Simulation summary

| crystal | symmetry | case | theory | remark | mean electron mass [electron masses] |
|---|---|---|---|---|---|
| orthorhombic Au2O3 | Fdd2 | - | PBEsol+D3 | - | 0.88 |
| triclinic AlScGa4In2Se12 | P1 | - | PBEsol | - | 0.18 |
| CaMgZnN2 | P2/c | - | r²SCAN | - | 0.20 |
| orthorhombic Zr2LaNaO6 | Pmm2 | at p = 6 GPa | PBE | - | 0.80 |
| monoclinic WSnO5 | Pm | [100]–[010] shear strain: +5.4% | PBE | doubtful: the cells may differ in a second way, such as a distortion that only some of them made, so their differences needn't come from the stated change | 0.57 |
| Cu2InAlO4 | C2/m | +1% biaxial strain in the (010) plane | PBEsol | - | 0.49 |
| monoclinic Sb4S3Se3 | P21/m | +1% equibiaxial strain in (001) | r2SCAN+D3(BJ) | - | 0.35 |
| beta-AlLiH4 | - | under uniaxial strain of +2% in the [001] direction | PBE | - | 0.48 |
| SrHfSi3O9 | P-6c2 | - | BLYP | - | 0.49 |
| tetragonal GaLaSrO4 | I4mm | - | PBE | - | 0.69 |
| GeO | - | sheet | LDA | - | 0.56 |
| rhombohedral GaIn2YO6 | R3 | under uniaxial strain of -2% in the [1-100] direction | PBE | - | 0.25 |